Calculated properties

DFT-r2SCAN predicts that Pd5Cu [P4/mmm, no. 123] has a density of states within about 0.2 eV of the Fermi level of 1.632 states/eV per atom. DFT-PBEsol predicts that PbCdSnS3 [P3m1, no. 156] has a volume of 23.0 Å³/atom. DFT-r2SCAN predicts that Fe6InGe [P4/mmm, no. 123] has an energy of formation of 0.04 eV/atom. DFT-PBEsol gives Ca4NiS6 [R-3c] (remark: doubtful: the gap is so narrow that the bands may be inverted) a mean electron mass of 0.37 m_e. DFT-PBEsol gives Ge5Se7 [C2/m, no. 12] (+2% uniaxial strain along [100]) a volume of 22.1 Å³/atom. mBJ predicts that Ba3P2O2Se6 [P-3m1] has a calculated band gap of 2.02 eV. DFT-HSE06 gives IrCo2AgAl4 [R-3m, no. 166] an energy of formation of -0.39 eV/atom. DFT-HSE06 gives Ir3AgCu4 [Cm, no. 8] (+1% biaxial strain in the (001) plane) a calculated band gap of 0.00 eV. HISS predicts that Cr4Mg2CAs [P-3m1, no. 164] has a net moment of 2.00 μB/atom. DFT-PBEsol gives Nb5CrMn4 [P4/mmm] (-3% biaxial strain in the (001) plane) a strain normal to the (001) plane of 2.117 %. DFT-r2SCAN predicts that TiGeO4 [P-4m2, no. 115] has a density of 5.176 g/cm³, a mean distance to the nearest neighbour of 1.845 Å, a lattice constant a of 3.294 Å, a lattice constant c of 5.456 Å and a mean distance from the Ti site to its 4 nearest neighbours of 1.851 Å. r²SCAN-L predicts that InGaMgO4 [R3m] (remark: doubtful: it includes the strain energy of another functional's geometry) has an energy of formation of -2.19 eV/atom. DFT (LDA) predicts that YZr2Rh4Zn [R-3m, no. 166] has a density of states within about 0.2 eV of the Fermi level of 0.726 states/eV per atom. rMS-RPBEl predicts that NbWIr6 [P-3m1, no. 164] (remark: doubtful: it includes the strain energy of another functional's geometry) has an energy of formation of -0.52 eV/atom. rVV10 gives C3H3BrN2O3 [P21/m] (-0.5% biaxial strain in the (100) plane) an energy relative to the unstrained cell of 0.070 meV/atom and a mean in-plane stress, positive in tension of -0.189 GPa. DFT (LDA) gives 4H-GeC a mean electronic relative permittivity of 8.007, a long-wavelength refractive index (mean over directions) of 2.830 and a birefringence (extraordinary less ordinary index) of 0.041. DFT (LDA) predicts that RbLiTeBr4Cl2 [C2, no. 5] has a mean electron mass of 1.21 m_e. DFT-HSE06 predicts that Na4C4P3N [Pmm2, no. 25] has a calculated band gap of 3.14 eV. TM gives Zn2BiI [P4/mmm, no. 123] a density of states within about 0.2 eV of the Fermi level of 0.316 states/eV per atom and a mean Fermi velocity of 8.991 10⁵ m/s. DFT-HSE06 gives Ni3InSnS2 [R-3m, no. 166] (-1.5% biaxial strain in the (0001) plane) a volume of 15.7 Å³/atom. DFT-r2SCAN predicts that W4Ni [I4/m, no. 87] (-1% biaxial strain in the (001) plane) has a volume of 14.9 Å³/atom. HSE06+D3 gives C6H8O4 [P1, no. 1] (+3.6% biaxial strain in the (010) plane) a calculated smallest direct gap of 5.184 eV. DFT-HSE06 gives Ag4La3SbO4S4 [I4mm, no. 107] (remark: doubtful: it includes the strain energy of another functional's geometry) an energy of formation of -1.78 eV/atom. PET-OMat-S (machine-learned potential) gives CrPt5 [Pm] (+1.2% uniaxial strain along [010]) an energy relative to the unstrained cell of 1.426 meV/atom and a uniaxial stress, positive in tension of 2.509 GPa.